First-principles data

wurtzite GaN with Gd on 33.3% of the cation sites ((0001) film at +3% biaxial strain, one quasi-random Ga32Gd16N48 cell) was studied in r²SCAN+rVV10, where its mean Born effective charge of Ga (perpendicular to c) equals 2.78 e, its mean Born effective charge of Ga (along c) equals 2.81 e, its mean Born effective charge of Gd (perpendicular to c) equals 3.15 e, its mean Born effective charge of Gd (along c) equals 3.60 e, its mean Born effective charge of N (perpendicular to c) equals -2.90 e and its mean Born effective charge of N (along c) equals -3.07 e.
Within HSE06, a substitutional lanthanum impurity at the hafnium site next to a hydrogen interstitial defect in monoclinic HfO₂ (total magnetic moment 0 μB for q = 0 and 1 μB for q = -1) (remark: one charge is never the lowest (negative U); from an extrapolated curve; such values missed their lab check) is found to have a relaxation energy (charge -1, from the geometry of charge 0) of 0.76 eV and a Huang Rhys factor (charge -1, from the geometry of charge 0) of 20.
Within HISS, a substitutional mercury impurity at the gallium site in ZnGaInO₄ (P2/m) (cation-ordered structure, total magnetic moment 0 μB for q = +1 and 1 μB for q = 0) (remark: a lower electronic state was found; such values missed their lab check) is found to have an emission width at 0 K (electron capture at charge +1) of 0.54 eV.
gaseous TaCl2Br3⁺ (doublet, rearranged, cation of: tribromodichlorotantalum) was studied in ωB97X-D3(BJ), where its Hirshfeld charge on the Ta atom equals 0.58 e, its least positive Hirshfeld charge on one Cl atom equals 0.00 e, its most positive Hirshfeld charge on one Cl atom equals 0.02 e, its least positive Hirshfeld charge on one Br atom equals 0.11 e, its most positive Hirshfeld charge on one Br atom equals 0.15 e and its Hirshfeld spin population on the Ta atom equals 0.01.
Within r2SCAN, an O atom (bonded to 2 In and 2 Zn; 2.80 Å from the defect) (the lower in shift of 2 such) at an O vacancy (charge +2; the missing O was bonded to 1 Ga and 3 Zn; nearest metals Ga at 1.8 Å, Zn at 2.0 Å, Zn at 2.2 Å, Zn at 2.7 Å and In at 3.6 Å) in amorphous In-Ga-Zn-O (In:Ga:Zn = 2:1:2) (remark: not checked against measurements; a learned potential made the glass; without the cell's charged background, about 0.2 eV higher per unit of positive charge; with the core hole its sign may differ) is found to have an initial-state O 1s binding-energy shift (relative to its element's mean in the defect-free film) of 0.27 eV and an initial-state O 1s binding-energy shift (relative to the same atom without the defect) of 0.21 eV.
layered hexagonal GaN doped with 33.3 cat% Sc, held flat (εxx = εyy = +2% referred to the wurtzite phase's (0001) plane, one SQS realization, Ga₃₂Sc₁₆N₄₈) was studied in LDA (remark: not checked against measurements), where its lattice constant a equals 3.335 Å and its lattice constant c equals 4.631 Å.
Within rev-vdW-DF2, a substitutional Ru impurity at a lattice site 2.5 Å beneath the (111) surface of Mo (remark: this method missed its lab check on pure metals) is found to have a substitution energy (Ru taken from solid Ru, Mo returned to solid Mo) of 0.55 eV and a segregation energy (from the like site 5.2 Å deep, negative if this site is favored) of -0.01 eV.
Within r²SCAN+rVV10, one Ta atom on free-standing monolayer 1H-MoSe2 with a vacancy of one Mo and all its six Se neighbours (where it lands, in a periodic sheet of 74 atoms) is found to have a highest filled level relative to the vacuum (on the atom's side) of -5.36 eV and a lowest empty level relative to the vacuum (on the atom's side) of -5.24 eV.
GaBaGe (P6₃/mmc) was studied in r2SCAN, where its lattice constant a equals 4.321 Å and its lattice constant c equals 20.660 Å.
a substrate-free Hf₀.₅Zr₀.₅O₂ film with a thickness of 5 cation layers, cut parallel to the (111) plane of the polar Pca21 crystal (peroxo species formed by adding 1 O to each surface of a 45 Å² cell, c-axis polarization, Hf and Zr occupying alternate cation planes) was studied in one-shot HSE06 on r²SCAN+rVV10 orbitals and geometries (remark: not checked against measurements; the k-mesh can miss a band edge), where its electron affinity (from the bulk band edge, polarization's positive face) equals 1.48 eV and its electron affinity (from the bulk band edge, polarization's negative face) equals 3.37 eV.
Within ωB97M(2)//PBE0-D3(BJ), the gas-phase reaction TaI3 → TaI2 + I (remark: not checked against measurements; a ground state's spin is unsure) is found to have a reaction enthalpy at 298 K of 321.2 kJ/mol.
Within PBE0-D3(BJ)//ωB97X-D3(BJ), the gas-phase dissociative electron attachment e⁻ + W(tBu)Cl5 → WCl5⁻ + tBu (remark: not checked against measurements) is found to have a thermochemical threshold energy at 0 K of -2.80 eV.
The reaction La-O + H2O → La-OH + H-O of one molecule with one La-O bond in amorphous phase of La₂Si₂O₇ (at one 2.51 Å bond picked as typical, with the attacked La bonded to 7 O, and the leaving O to 1 Si and 2 La at angles of 97° and 136° to the bond, before the molecule comes) was studied in r²SCAN+rVV10 (remark: a learned potential made the glass), where its Bader charge of the attacked La equals 2.21 e and its Bader charge of the leaving O equals -1.54 e.
Within ωB97M-V//ωB97X-D3(BJ), the gas-phase protolysis Ru(C2H5)Cp(CO)2 + HCOOH → Ru(HCOO)Cp(CO)2 + C2H6 is found to have a Eckart tunneling factor at the highest transition state (100 °C) of 1.8, a Eckart tunneling factor at the highest transition state (200 °C) of 1.4, a Eckart tunneling factor at the highest transition state (300 °C) of 1.3 and a Eckart tunneling factor at the highest transition state (400 °C) of 1.2.
Within RPA@PBEsol//r²SCAN+rVV10, the reaction N(surface) + 3 HCl(g) → 3 Cl(surface) + NH3(g) on initially pristine (101̄0) surface of β-Si₃N₄ in which 3.0 nitrogen atoms per nm² have each been exchanged for 3 Cl (lateral cell area of 1.32 nm²) (remark: not checked against measurements; a rebuilt layer, which a real surface needn't reach; this coverage is unstable against its neighbours, or a lower structure was missed) is found to have a mean reaction energy (from zero up to this coverage) of -3.74 eV.
Within rev-vdW-DF2, P in place of one Si atom 5.1 Å below the Si-terminated C49-TiSi2(021) surface (axes a < c < b) (remark: this method missed its lab check on pure metals; the real surface would probably be partly covered by its own adatoms) is found to have a substitution energy (P taken from gaseous PH3 minus 3/2 H2, Si returned to solid Si) of -0.44 eV.
Within PBEsol on r²SCAN geometries, a substitutional ruthenium impurity at the nitrogen site in TaTiN₂ (I4₁/amd) (ordered alloy) (remark: not checked against measurements) is found to have a solution energy (against bulk Ru and N2) of 7.32 eV.
Within r²SCAN+rVV10, an antiparallel bilayer of MgCl2 on H-MoTe2 in AbA CbA stacking (site order bottom to top, uppercase = anion, coherently strained layers) (remark: not checked against measurements) is found to have a valence band maximum relative to the vacuum above (at K) of -4.932 eV, a share of the valence band maximum on layer 1 from the bottom of 100 %, a share of the valence band maximum on layer 2 from the bottom of 0.00 %, a conduction band minimum relative to the vacuum above (at K) of -3.811 eV, a share of the conduction band minimum on layer 1 from the bottom of 100 % and a share of the conduction band minimum on layer 2 from the bottom of 0.00 %.
Within optB88-vdW//r²SCAN+rVV10, MoCl5 adsorbed on a full inhibitor layer of butylamine (bound by BuNH2 → C4H10N* + ½ H2; 5.6 per nm²) on pristine TiN(100) (lateral cell area: 1.78 nm²) (remark: not checked against measurements; the adsorbed precursor is ionized, so this holds only at about one per cell) is found to have a molecular adsorption energy (negative if bound) of -1.49 eV.
Within r²SCAN+rVV10, H atom adsorbed on an otherwise clean α-MoO₃(010) slab (coverage of 0.77 nm⁻²) (remark: not checked against measurements) is found to have an adsorption energy (negative if bound) of -3.00 eV and an adsorption energy (against half a free H2 molecule) of -0.67 eV.
A fluorine interstitial defect in β-SiC (q = +1, defect density 1×10²⁰ cm⁻³, without phonon-carrier scattering) was studied in HSE06 (partly with r²SCAN force constants) + T-matrix and Boltzmann transport (remark: the same calculation in r2SCAN missed its lab check on dopants that give free carriers; the defect's scattering is probably a little low; from a small supercell, whose images affect the defect strongly; rough, as an atom is too loosely held to be harmonic), where its mean phonon-defect scattering rate from the force-constant change alone (2 THz) equals 0.039 ns⁻¹, its mean phonon-defect scattering rate from the force-constant change alone (3 THz) equals 0.29 ns⁻¹, its mean phonon-defect scattering rate from the force-constant change alone (4 THz) equals 2.0 ns⁻¹, its mean phonon-defect scattering rate from the force-constant change alone (6 THz) equals 110 ns⁻¹, its mean phonon-defect scattering rate from the force-constant change alone (8 THz) equals 87 ns⁻¹ and its mean phonon-defect scattering rate from the force-constant change alone (12 THz) equals 55 ns⁻¹.
Within PBEsol, a 5-atom Cu cluster on a free monolayer of MoS2, with one top S in 16 missing (unreacted with the surface) (remark: the same calculation in r2SCAN+rVV10 missed its lab check; the flat form isn't level) is found to have an energy of the heaped or upright form less the flat-lying form of -0.83 eV.
the dissociation of adsorbed CO into adsorbed C and O atoms on Rh(111) with 9.9 preadsorbed CO per nm² (simulation cell of 1.01 nm² in the surface plane) was studied in harmonic transition-state theory on rev-vdW-DF2 (remark: this method missed its lab check on clean surfaces' barriers), where its log10 of the forward rate constant in s⁻¹ (200 °C) equals -23.5, its log10 of the forward rate constant in s⁻¹ (300 °C) equals -17.2, its log10 of the forward rate constant in s⁻¹ (400 °C) equals -12.7, its log10 of the backward rate constant in s⁻¹ (300 °C, per site at unit coverages) equals -1.5 and its log10 of the reaction probability per collision from the gas (300 °C, if the layer doesn't block it) equals -20.6.
Within LAK on r²SCAN geometries, an O atom (bonded to 2 In and 2 Zn; 3.89 Å from the defect) at interstitial H (charge -1; as H on metal; nearest metals In at 2.0 Å, In at 2.0 Å, In at 2.5 Å, In at 3.0 Å and Zn at 3.1 Å) in amorphous In-Ga-Zn-O (In:Ga:Zn = 10:1:1) (remark: such values missed their lab check; a learned potential made the glass; usually not the lowest form at this charge) is found to have a quadrupole coupling C_Q of ¹⁷O of -1.65 MHz.